[mTASK] Zr3Nb5C4N4 (space group P1), neutral vacancy on the nitrogen sublattice (site 1 of 4), 32-atom cell: electronic density of states near the Fermi level (within about 0.4 eV) = 0.290 states/eV per atom
[r²SCAN+rVV10] ScRuRh2B (space group P4/mmm): electronic density of states near the Fermi level (within about 0.4 eV) = 0.538 states/eV per atom
[r²SCAN+SOC] Sc-Hf-Pt compound ScHf3Pt2 (space group Pmc21): electronic density of states near the Fermi level (within about 0.4 eV) = 0.516 states/eV per atom
[r²SCAN+rVV10] titanium niobium oxide TiNbO4 (space group Cm), neutral vacancy on the oxygen sublattice (site 7 of 9), 36-atom cell (remark: doubtful: the average over energy may be far from the value at the Fermi level itself, and can even change the other way): electronic density of states near the Fermi level (within about 0.4 eV) = 0.451 states/eV per atom